Calculated properties

| formula | symmetry | system | functional | remark | result |
|---|---|---|---|---|---|
| ZnO (zinc oxide) | P6$_{3}$mc, No. 186 | Al substituting for Zn at the I2 intrinsic stacking fault on (0001), charge +1 | r²SCAN | not checked against measurements | dopant segregation energy at the site closest to the fault plane, taken from the side of the polar fault with the lower dopant energy, negative values meaning segregation is favored 0.127 eV; minimum segregation energy over sites near the planar fault, for the side of the polar fault on which the defect has the lower energy, negative if bound to the fault 0.003 eV |
| Nb (niobium) | Im$\bar{3}$m, No. 229 | La substituting for Nb at the unstable stacking fault for 1/2[1$\bar{1}$1] slip on (110) | RPBE on r2SCAN geometries | not checked against measurements | E$_{seg}$ at the site nearest the fault plane, negative for binding -0.474 eV |
| BP (boron phosphide) | F$\bar{4}$3m, No. 216 | Sb replacing P at the coherent twin interface with (111) twin plane, a rotation twin, charge 0 | r2SCAN (VASP) | not checked against measurements | E$_{seg}$ at the site nearest the fault plane, negative for binding -0.127 eV; change in the fault energy per 1% of sites (of the P sites, estimated for a dilute random solution) -0.6 mJ/m² |
| InSb (indium antimonide) | F$\bar{4}$3m, No. 216 | germanium replacing indium at the intrinsic stacking fault on the (111) plane, charge +1 | HSE06 on r2SCAN geometries (VASP) | not checked against measurements; uncertain by about 0.005 eV from the potential step across the fault | dopant segregation energy at the site closest to the fault plane, taken from the side of the polar fault with the lower dopant energy, negative values meaning segregation is favored 0.011 eV; minimum segregation energy over sites near the planar fault, for the side of the polar fault on which the defect has the lower energy, negative if bound to the fault 0.005 eV |